| compound | symmetry | system | theory | remark | mean transverse normal strain [%] |
|---|---|---|---|---|---|
| L10 NiZn | - | ε_[110] = -1%, uniaxial | DFT-PBE | - | 0.400 |
| tetragonal Pb2FeNbO6 | P4/mmm, no. 123 | ε_[001] = -0.8%, uniaxial | DFT-PBEsol | - | 0.199 |
| tetragonal Cs2InBiBrCl5 | I4mm, no. 107 | ε_[001] = -2.25%, uniaxial | DFT-PBE | - | 0.215 |
| In3Al5N8 | P3m1 | +4.5% uniaxial strain along [0001] | DFT-PBEsol | - | -0.984 |
| tetragonal HfTiZr2O8 | I-42m, no. 121 | ε_[001] = -0.75%, uniaxial | DFT-r2SCAN | - | 0.127 |
| tetragonal InGa2AlP4 | P-4m2, no. 115 | ε_[001] = +4.5%, uniaxial | DFT-PBEsol | - | -1.395 |
| rhombohedral FeCoSi4 | R-3m, no. 166 | ε_[1-100] = -1.2%, uniaxial | DFT-PBEsol | - | 0.471 |
| chalcopyrite magnesium silicon nitride | - | ε_[110] = +1%, uniaxial | DFT-PBEsol | - | -0.391 |
| anti-Ruddlesden–Popper Ca4As2O | I4/mmm, no. 139 | ε_[001] = -1%, uniaxial | DFT-PBEsol | - | 0.194 |
| tetragonal PbSnSeTe | P4/mmm, no. 123 | ε_[110] = +2%, uniaxial | DFT-PBEsol | - | -0.089 |
| trigonal SnSi4C5 | P3m1, no. 156 | ε_[0001] = -2%, uniaxial | DFT-PBEsol | - | 0.262 |
| rhombohedral TaNbC2 | R-3m, no. 166 | ε_[0001] = +2.25%, uniaxial | DFT-PBEsol | - | -0.585 |
| trigonal GeSi3C4 | P3m1, no. 156 | ε_[0001] = +0.75%, uniaxial | DFT-PBEsol | - | -0.073 |
| rhombohedral InGa4P4Sb | R3m, no. 160 | ε_[0001] = -0.5%, uniaxial | DFT-PBEsol | - | 0.104 |
| tetragonal Nb2RuCu | P4/mmm, no. 123 | ε_[001] = -1%, uniaxial | DFT-r2SCAN | - | 0.415 |
| rhombohedral potassium metaniobate | - | ε_[11-20] = +1%, uniaxial | DFT-PBEsol | - | -0.306 |
| trigonal ZrMoCN | P3m1, no. 156 | ε_[0001] = -3%, uniaxial | DFT-r2SCAN | - | 1.585 |
| hcp zinc metal | - | ε_[0001] = +2%, uniaxial | DFT-PBE | - | -0.099 |
| trigonal In5AlP5As | P3m1, no. 156 | ε_[1-100] = +2.4%, uniaxial | DFT-PBEsol | - | -0.649 |
| tetragonal K3Cl2Br | I4/mmm, no. 139 | ε_[110] = +2%, uniaxial | DFT-PBEsol | - | -0.233 |
| trigonal Zn3In2S6 | P3m1, no. 156 | ε_[1-100] = +1.5%, uniaxial | r2SCAN+D3(BJ) | - | -0.463 |
| MnFePtNi9 | Amm2 | +3% uniaxial strain along [100] | DFT-PBEsol | doubtful | -1.044 |
| trigonal SnSiGe2 | P3m1, no. 156 | ε_[11-20] = -1.2%, uniaxial | DFT-PBE | - | 0.251 |
| rhombohedral In7GaAsSb7 | R3m, no. 160 | ε_[0001] = -2.4%, uniaxial | DFT-PBE | - | 0.578 |
| trigonal TaSi3C4 | P3m1, no. 156 | ε_[11-20] = -1.5%, uniaxial | DFT-r2SCAN | - | 0.255 |
| rhombohedral CaSnO3 (calcium metastannate) | R-3, no. 148 | ε_[0001] = -0.5%, uniaxial | DFT-PBEsol | - | 0.110 |
| trigonal Ga4TeSe2S | P3m1, no. 156 | ε_[11-20] = -0.5%, uniaxial | PBE+D3(BJ) | - | 0.111 |
| rhombohedral ZnSnO3 (zinc tin trioxide) | R3c, no. 161 | ε_[0001] = +0.75%, uniaxial | DFT-PBE | - | -0.188 |
| trigonal Zn2SSe | P3m1, no. 156 | ε_[11-20] = +1%, uniaxial | DFT-PBE | - | -0.284 |
| trigonal MoReSn2S8 | P3m1, no. 156 | ε_[11-20] = -1.2%, uniaxial | PBE+D3(BJ) | - | 0.338 |
| Mo2S2SeTe | P3m1 | -1% uniaxial strain along [11-20] | PBE+D3(BJ) | - | 0.177 |
| trigonal ZrWMo4N6 | P3m1, no. 156 | ε_[1-100] = -1.5%, uniaxial | DFT-r2SCAN | - | 0.368 |